DFT results

- Ni8Rh15VO32 (Cm): r2SCAN+U formation energy -1.08 eV per atom
- Nd3FeGaSe7 (P63): r2SCAN density 6.15 g/cm^3, signed distance to the hull of all other phases (positive above) 4 meV atom⁻¹